| crystal | space group | system | functional | remark | result |
|---|---|---|---|---|---|
| BrPZn2 | P-4m2, #115 | - | GGA-PBEsol | - | energy of formation -0.5 eV per atom |
| spinel GeNi2O4 | - | at 8 GPa | PET-OMat-S (machine-learned potential) | - | volume 10 Å³ per atom |
| GeHf2Mg2O8 | C2, #5 | - | r2SCAN meta-GGA | without LO-TO splitting | top optical phonon 697 cm⁻¹ |
| NiO | R-3m | -1.5% uniaxial strain along [11-20] | MS0 | - | net moment 0.0 μB per atom |
| Al2Pt4YZr | P-6m2, #187 | - | GGA-PBEsol | - | elastic constant C33 236.7 GPa; elastic constant C44 57.60 GPa; Poisson's ratio (Hill average) 0.345; longitudinal speed of sound in a polycrystal 4.454 km/s; transverse speed of sound in a polycrystal 2.167 km/s; elastic Debye temperature 278.8 K |
| Al3Cu2Y | P6/mmm, #191 | - | GGA-PBEsol | - | resistivity times mean free path, ρλ (in the basal plane) 16.01 10⁻¹⁶ Ω m²; resistivity times mean free path, ρλ (along c) 22.34 10⁻¹⁶ Ω m²; Poisson's ratio (Hill average) 0.218; longitudinal speed of sound in a polycrystal 6.383 km/s; transverse speed of sound in a polycrystal 3.831 km/s; elastic Debye temperature 498.4 K |
| HfMo2N4Nb | Pmm2, #25 | - | PET-OMat-S (machine-learned potential) | - | volume 11 Å³ per atom |
| AsCd2O6Y | R3, #146 | - | GGA-PBEsol | - | static permittivity 21 |
| BMgN2Na | I-4m2, #119 | -2.25% uniaxial strain along [001] | HSE06 hybrid DFT | - | computed smallest direct gap 4.084 eV |
| Ta2Pt3 | Fmmm | - | DFT-LDA | - | density of states within about 0.4 eV of the Fermi level 0.598 states/eV per atom |
| HgMgSe2 | P4/mmm, #123 | - | HSE06 hybrid DFT | - | computed band gap 0.0 eV |
| CaGeNi | P4/nmm, #129 | - | GGA-PBEsol | without LO-TO splitting | top optical phonon 234 cm⁻¹ |
| AlZn3 | Cmmm, #65 | - | HSE06 hybrid DFT | doubtful: it relaxed to a cell whose proportions differ from the given one's by over 8% | energy of formation 0.0 eV per atom |
| D022 NbPd3 | I4/mmm | - | r2SCAN meta-GGA | - | density of states within about 0.2 eV of the Fermi level 0.454 states/eV per atom; mean Fermi velocity 4.739 10⁵ m/s |
| Ca2MnO3 | Immm, #71 | - | r2SCAN+rVV10 | - | volume 13 Å³ per atom |
| Hf2Si | I4/mcm | +2% uniaxial strain along [110] | r2SCAN meta-GGA | - | volume 19 Å³ per atom |